When orthorhombic HfIrAl₂ in Cmcm is calculated with HSE06, the calculated band gap is 0.00 eV.
When the (010) surface of monoclinic Hf₂NiP in P2₁/m (3.6 Å slab) is calculated with HSE06, the calculated band gap is 0.00 eV.
When NiV2Se4 in C2/m is calculated with HISS, the calculated band gap is 0.00 eV.
We ran r²SCAN on the (010) surface of Mo2N3 in Cm (12.8 Å film) and found that its calculated band gap is 0.00 eV.
When the (112̄0) surface of hexagonal V₄AgGaC₂ in P6̄m2 (7.2 Å slab) is calculated with WC, the calculated band gap is 0.00 eV.
We ran BEEF-vdW on tetragonal Pu₄SO₃F₄ in I4̄2m (remark: doubtful) and found that its calculated band gap is 0.00 eV.
When trigonal HfZr₂Co₃ in P3̄m1 is calculated with PBEsol (remark: doubtful), the calculated band gap is 0.00 eV.
We ran HSE06 on the (110) surface of tetragonal Ru₂GeSn in P4/mmm (4.4 Å slab) and found that its calculated band gap is 0.00 eV.
We ran HSE12 on the (101) surface of Nb5VW4 in P4/mmm (9.4 Å film) and found that its calculated band gap is 0.00 eV.
We ran HISS on the (101̄0) surface of hexagonal CoIn₈ in P6̄2m (20.2 Å slab) and found that its calculated band gap is 0.00 eV.
We ran HSE06 on the (100) surface of Hf3ZnGa3 in C2/m (9.5 Å film) and found that its calculated band gap is 0.00 eV.
When the (101̄0) surface of hexagonal Hf₂CrB₆ in P6/mmm (9.2 Å slab) is calculated with PBEsol+DMFT, the calculated band gap is 0.00 eV.
We ran PBEsol on the (010) surface of monoclinic Pb₅SSe₂Te₂ in C2/m (6.6 Å slab) and found that its calculated band gap is 0.00 eV.
We ran DD-r2SCANH on SrScAgSSe2 in Cmcm and found that its calculated band gap is 2.04 eV.
When Na2LiBiO4 in Fmmm is calculated with HSE06, the calculated band gap is 2.41 eV.
We ran vdW-DF-cx on tetragonal ZrTaNbN in P4/nmm and found that its calculated band gap is 0.00 eV.
We ran HISS on a (110) slab of BeSnSb₂ (≈11-Å-thick layer, indices in the ordered crystal's lattice basis) and found that its calculated band gap is 0.40 eV.
When the (10-11) surface of Pd2AuSi4 in R-3m (10.0 Å film) is calculated with PBEsol+DMFT, the calculated band gap is 0.00 eV.
When Rb2PbSnGeSe4 in Cm is calculated with HSE06, the calculated band gap is 1.30 eV.
We ran vdW-DF2 on the (110) surface of monoclinic MgAg₈Sn₂ in C2/m (7.9 Å slab) and found that its calculated band gap is 0.00 eV.
We ran LDA on the (010) surface of monoclinic MgCdSSe in Pm (18.7 Å slab) and found that its calculated band gap is 1.64 eV.
We ran HSE06 on the (100) surface of tetragonal PtAuCuIn in I4̄m2 (9.9 Å slab) and found that its calculated band gap is 0.00 eV.
When CuRe2Co3Si3 in Amm2 is calculated with LAK, the calculated band gap is 0.00 eV.
When the (101̄0) surface of hexagonal Cu₃Ge in P6₃/mmc (13.6 Å slab) is calculated with HSE12s, the calculated band gap is 0.00 eV.